Calculated properties

* Mg<sub>3</sub>ZnGe<sub>8</sub> (space group R-3m, No. 166): r2SCAN meta-GGA formation energy 0.04 eV per atom
* ZrAg5O3 (space group P31m): optB88-vdW (remark: doubtful: it includes the strain energy of another functional's geometry) formation energy -0.95 eV per atom